When a 2D sheet of WSTe is calculated with PET-MAD-S 1.6+D3(BJ) (machine-learned potential), the frequency of the lowest Γ-point optical mode (negative values denote imaginary frequencies) is 150.4 cm⁻¹.

When CsInCl4 (P42/nmc) (at 4 GPa) is calculated with PBEsol, the average volume per atom is 29.8 Å^3/atom.